Within HSE06 ΔSCF on r2SCAN+rVV10 geometries, a Cl atom (bonded to O and Zn of the surface) of reacted Cl2 (split into Cl (on Zn) and Cl (on O and Zn)) on bare amorphous InGaZnO4 (coverage 0.86 per nm²) (remark: its lab check passed, but had no case like this; one small patch, and a learned potential made the glass; other products may be lower; less sure, as electrons probably drifted into a level that the hole pulls down) is found to have a core-level Cl 2p3/2 binding energy (from the vacuum level of the adsorbate-free surface, calibrated to one measured line) of 207.43 eV. Within RPBE ΔSCF on r2SCAN+rVV10 geometries, a Cl atom (bonded to Al and 2 Ru of the surface; one of 3 alike) of reacted Si2Cl6 (split into Cl3Si2 (on Ru) and 3 × Cl (on Al and Ru)) on bare RuAl(110) (coverage 1.00 per nm²) (remark: its lab check passed, but had no case like this; other products may be lower) is found to have a core-level Cl 2p3/2 binding energy (from the Fermi level, calibrated to one measured line) of 199.03 eV. Within r2SCAN ΔSCF on r2SCAN+rVV10 geometries, a Cl atom (in Cl2Hf; bonded to Hf; one of 2 alike) of the adsorbed product of the step O-H* + O-HfCl3* → (O)2HfCl2* + HCl (earlier: HfCl4 binds at O-H and loses Cl as HCl) on OH/H-terminated Si(100)-(2×1) (one of each per dimer, all OH on the same side of the dimer row) (surface coverage 0.85 nm⁻²) (remark: its lab check passed, but had no case like this; the product may have lower forms) is found to have a core-level Cl 2p3/2 binding energy (from the vacuum level of the adsorbate-free surface, calibrated to one measured line) of 204.02 eV. Within r2SCAN ΔSCF on r2SCAN+rVV10 geometries, a Cl atom (in Cl3Si; bonded to Si; one of 3 alike) of the adsorbed product of the step N-H* + SiCl4 → N-SiCl3* + HCl on β-Si3N4(0001) with 6.0 NH2 and 6.0 NH per nm² (coverage 0.67 per nm²) (remark: its lab check passed, but had no case like this; the product may have lower forms) is found to have a core-level Cl 2p3/2 binding energy (from the vacuum level of the adsorbate-free surface, calibrated to one measured line) of 204.57 eV. Within PBEsol ΔSCF on r2SCAN+rVV10 geometries, a Cl atom (bonded to B, and to W of the surface; one of 3 alike) of intact adsorbed BCl3 on adsorbate-free W(110) (surface coverage 0.88 nm⁻²) (remark: its lab check passed, but had no case like this; at best metastable, as a reacted form is lower) is found to have a core-level Cl 2p3/2 binding energy (from the Fermi level, calibrated to one measured line) of 199.74 eV. Within RPBE ΔSCF on r2SCAN+rVV10 geometries, a Cl atom (bonded to 3 Rh of the surface) of reacted SiMe3Cl (split into C2H6Si (on Rh), CH3 (on Rh) and Cl (on Rh)) on adsorbate-free Rh(111) (surface coverage 1.01 nm⁻²) (remark: its lab check passed, but had no case like this; other products may be lower) is found to have a core-level Cl 2p3/2 binding energy (from the Fermi level, calibrated to one measured line) of 198.63 eV. Within PBEsol ΔSCF on r2SCAN+rVV10 geometries, a Cl atom (in BCl2; bonded to B) of reacted BCl3 (split into BCl2 (on Al and N) and Cl (on Al)) on clean AlN(10$\bar{1}$0) (surface coverage 1.08 nm⁻²) (remark: its lab check passed, but had no case like this; other products may be lower) is found to have a core-level Cl 2p3/2 binding energy (from the vacuum level of the adsorbate-free surface, calibrated to one measured line) of 206.17 eV. Within r2SCAN ΔSCF on r2SCAN+rVV10 geometries, a Cl atom (bonded to Hf, and to 2 Mo of the surface) of intact adsorbed HfCl4 on adsorbate-free Mo(110) (surface coverage 0.89 nm⁻²) (remark: its lab check passed, but had no case like this) is found to have a core-level Cl 2p3/2 binding energy (from the Fermi level, calibrated to one measured line) of 199.56 eV.